Calculated properties

rubidium silver telluride RbAg3Te2 (C2/m)
functional: r2SCAN meta-GGA
density: 6.33 g/cm³
energy above competing phases: -18 meV/atom
cohesive energy: 2.79 eV/atom

HRbTe (P4/nmm)
functional: r2SCAN+rVV10
net moment: 0.0 μB per atom